* RbHgGa₂I₈ (space group P3̄): r²SCAN+rVV10 electron effective mass 0.49 m_e
* Y₃RuBr₃ (space group P2₁/m): r²SCAN+rVV10 resistivity times mean free path along worst axis 405 ×10⁻¹⁶ Ω m²
* Pd4Au3 (space group Immm): r²SCAN shear modulus 35.4 GPa, Young's modulus 99.4 GPa, Poisson ratio 0.40, density 15.1 g/cm³, hydrostatic bulk modulus 171 GPa, universal anisotropy index 3.7
* Y₄TeSeS₂ (space group P2/m): r²SCAN colour CIELAB (L*) 75, colour CIELAB (a*) -2, colour CIELAB (b*) 25, colour CIELAB (C*) 25